Simulation summary

Q: What does PET-OMat-S+D3(BJ) (machine-learned potential) give for Au2WS4 (P-42m) (-1.5% uniaxial strain along [110])?
A: The strain-induced change in total energy is 0.688 meV atom⁻¹ and the uniaxial stress (tension positive) is -0.547 GPa.

Task: estimate the PET-OMat-S (machine-learned potential) result for AlGaO3 (R3) ((0001) biaxial strain, ε = +1.5%).
Answer: strain-induced change in total energy 6.352 meV atom⁻¹ and half-trace of the in-plane stress tensor (compression negative) 6.746 GPa

Q: What does r2SCAN give for Mg6SeTe5 (Cmmm) ((001) biaxial strain, ε = +2.4%)?
A: The strain-induced change in total energy is 8.490 meV atom⁻¹ and the half-trace of the in-plane stress tensor (compression negative) is 2.079 GPa.

Q: What does LDA give for Na6SbBi (P-6m2) (ε_[0001] = +2%, uniaxial)?
A: The strain-induced change in total energy is 1.735 meV atom⁻¹ and the uniaxial stress (tension positive) is 0.954 GPa.